DFT results

Formula, Space group, System, Functional, Average outward displacement of the defect's nearest neighbors [Å], Maximum host-atom displacement [Å]
La5Y3Sb8, R-3m, "neutral La_{Y}, cell size N_atoms = 32", r2SCAN, 0.074, 0.075
La2Mn3ZnGe4, P-4m2, "neutral V_{Ge} (next to 1 Ge and 4 Mn), cell size N_atoms = 30", PBEsol, -0.084, 0.122